crystal & space group & case & functional & remark & result \\
\hline
TbH2Br & R-3m & (0001) surface & band alignment (HSE06, as a correction to r2SCAN+rVV10) & 4f levels left out & minimum band offset relative to GaAs (HSE06) 0.33 eV; hybrid-functional (HSE06) hole barrier ΔE$_{v}$ from GaAs for the most stable surface 0.33 eV; E$_{CBM}$ − E$_{CBM}$(GaAs) for the most stable facet in HSE06 0.61 eV \\
sodium terbium selenide (NaTbSe$_{2}$) & R-3m, rhombohedral & (10-14) slab & band alignment (HSE06, as a correction to r2SCAN+rVV10) & about 1.8 eV less on a face of like energy; 4f levels left out & minimum band offset relative to GaAs (HSE06) 0.21 eV; hybrid-functional (HSE06) hole barrier ΔE$_{v}$ from GaAs for the most stable surface 0.21 eV \\
defect chalcopyrite HgGa2Se4 & I-4 & (100) surface & band alignment (HSE06, as a correction to r2SCAN+rVV10) & about 0.3 eV more on a face of like energy & minimum band offset relative to GaAs (HSE06) -1.11 eV; E$_{CBM}$ − E$_{CBM}$(GaAs) for the most stable facet in HSE06 -1.11 eV \\
strontium calcium zirconium oxide (Sr$_{2}$CaZr$_{3}$O$_{9}$) & P4/mmm, tetragonal & (001) slab & band alignment (HSE06, as a correction to r2SCAN+rVV10) & a learned potential puts a cut that couldn't be used 0.48 J/m² lower; the crystal distorts in a learned potential & minimum band offset relative to GaAs (HSE06) 0.24 eV; hybrid-functional (HSE06) hole barrier ΔE$_{v}$ from GaAs for the most stable surface 0.24 eV; E$_{CBM}$ − E$_{CBM}$(GaAs) for the most stable facet in HSE06 3.20 eV \\
TbIBr$_{2}$(001) surface & C2/m, monoclinic & - & band alignment (HSE06, as a correction to r2SCAN+rVV10) & 4f levels left out & minimum band offset relative to GaAs (HSE06) 0.43 eV; hybrid-functional (HSE06) hole barrier ΔE$_{v}$ from GaAs for the most stable surface 2.23 eV; E$_{CBM}$ − E$_{CBM}$(GaAs) for the most stable facet in HSE06 0.43 eV \\